Simulation summary

At the vdW-DF2 level, a neutral missing O atom in CeCuOS [P4/nmm, no. 129] (32-atom cell, from the pure elements) (remark: doubtful: it includes the strain energy of another functional's geometry) shows a formation energy of 5.98 eV.

According to r2SCAN meta-GGA, a neutral Ga-on-Sc antisite defect in ScRuGa [P-62m, no. 189] (27-atom cell) has a density of states within about 0.4 eV of the Fermi level of 0.486 states/eV per atom.

According to HSE06 hybrid DFT, a substitutional vanadium impurity at the Mo site in W4Mo [I4/m, no. 87] (1 in 5) has a density of states within about 0.4 eV of the Fermi level of 0.358 states/eV per atom.

According to MACE-MPA-0 (machine-learned potential), a substitutional Ca impurity at the Nb site in Nb3Te4 [P63/m, no. 176] (1 in 12) has a substitution energy of -0.42 eV.

According to r2SCAN meta-GGA, MnAu12Ag3 [P4/mmm] has a spin polarisation near the Fermi level of -6.80 % and a largest spin moment on one atom of 4.465 μB.

At the r2SCAN+SOC level, a (110)-oriented Hf2Ti3CN4 surface [I4mm, no. 107] (4.4 Å film) shows a calculated band gap of 0.00 eV.

According to r2SCAN meta-GGA, Mn2Fe3Ga3 [Pmmm, no. 47] has a density of states within about 0.4 eV of the Fermi level of 0.558 states/eV per atom, a spin polarisation near the Fermi level of -28.13 % and a largest spin moment on one atom of 3.202 μB.

At the HISS+SOC level, TaRuSi [P21/m, no. 11] shows a density of states within about 0.4 eV of the Fermi level of 0.418 states/eV per atom.

At the DFT (PBEsol) level, a (010)-oriented Cd3O2S surface [Cc, no. 9] (11.3 Å film) shows an electron affinity of 5.39 eV.

At the HSE06 hybrid DFT level, a neutral missing Bi atom in AuNiBi [F-43m, no. 216] (24-atom cell) shows a density of states within about 0.4 eV of the Fermi level of 0.349 states/eV per atom.

According to DFT (PBEsol), Li3NdBi2 [P-3m1, no. 164] has a formation energy of -0.72 eV per atom.

At the r2SCAN meta-GGA level, a substitutional Ge impurity at the Al site (next to 6 Al, 3 Ta and 3 Zr) in Zr3Ta3Al2C4 [P3m1, no. 156] (1 in 6) shows a substitution energy of -0.28 eV.